Calculated properties

rSCAN gives TiNb2N3 in P63mc an average DOS within approximately ±0.4 eV of the Fermi level of 0.567 states/eV per atom.
r²SCAN+SOC gives monoclinic CaAuLi intermetallic in Cm, No. 8 an average DOS within approximately ±0.4 eV of the Fermi level of 0.450 states/eV per atom.